[ωB97X-D3(BJ)] reactant complex (RC) for MoO2Br2 + Si(NH2)3 → MoOBr2 + Si(O)(NH2)3 in the gas phase, doublet; second reactant: a molecular model of a K centre, which is a threefold Si with an unpaired electron; surface modeled: silicon nitride: Mo-O distance (bond that the reaction breaks) = 1.71 Å, Mo-O Mayer bond order (bond that the reaction breaks) = 1.69, Si-O distance (bond that the reaction forms) = 3.78 Å, Si-O Mayer bond order (bond that the reaction forms) = 0.00
[r2SCAN] hexagonal La2O3, lanthanum vacancy neighboring a nitrogen atom occupying an oxygen lattice site, charge +2, at a 4-fold site of O, C1 symmetry, local vibrational mode: the highest of 3, mainly a stretch of O-N (remark: its lab check passed, but had no case like this): isotope shift of the harmonic wavenumber (¹⁵N in place of ¹⁴N at the defect's N) = -23.5 cm-1, isotope shift of the harmonic wavenumber (¹⁸O in place of ¹⁶O at an O 1.25 Å from the defect's N) = -28.4 cm-1
[rev-vdW-DF2] CsCl-type RuSi(110) slab with one Rh-for-Ru substitution 0.2 Å below its Ru/Si-terminated surface: height of Rh above the clean surface's top atoms = -0.17 Å, displacement of Rh from the lattice site = 0.00 Å, distance from Rh to the nearest Si = 2.46 Å, distance from Rh to the nearest Ru = 2.89 Å, Bader charge of Rh = -0.70 e, largest displacement of a host atom = 0.03 Å
[rev-vdW-DF2//r2SCAN+rVV10] α-cristobalite SiO2(101) surface with 4.9 single silanol groups/nm², reaction Sn-O-H* + InMe3 → Sn-O-InMe2* + CH4 (next cycle's ligand exchange; following O-H* + SnCl4 → O-SnCl3* + HCl and then O-SnCl3* + H2O → O-SnCl2(OH)* + HCl and then O-SnCl2(OH)* + H2O → O-SnCl(OH)2* + HCl and then O-SnCl(OH)2* + H2O → O-Sn(OH)3* + HCl; the grafted Sn is bonded to one O and one OH of the surface), computational cell spanning 1.63 nm^2 (remark: r2SCAN+rVV10 missed its lab check on barriers; other bonds change too; the starting surface has a lower form): activation barrier (from the adsorbed state) = 0.50 eV, transition-state energy (relative to the separated reactants) = -0.33 eV, reverse barrier (from the adsorbed products) = 1.46 eV, overall barrier (largest rise from any state to a later one, desorption included) = 0.50 eV